Calculated properties

MACE-MPA-0 (machine-learned potential) predicts that InBiTa<sub>2</sub>O<sub>8</sub> [P-1, no. 2] (ε<sub>biax</sub> = +1.6% in the (001) plane) has a volume of 13.4 Å³/atom.